Compound	Case	Theory	Outward dipole moment of the cell at the TS relative to the unreacted surface [e Å]	Hirshfeld charge on the reacting Br atom at the transition state [e]	Hirshfeld charge on the reacting H atom at the transition state [e]	out-of-plane dipole change per cell with the reaction products still adsorbed (relative to the surface before reaction, positive outwards) [e Å]
H-terminated Ge(100)-(2×1) (one H per dimer atom)	etch step (*Ge)2(*GeH)GeBr + HBr(g) → (*Ge)2GeBr2 + *GeH2 (HBr breaking the Ge-Ge dimer bond), cell area 1.28 nm²	r2SCAN+rVV10	-0.41	-0.26	-0.05	-0.10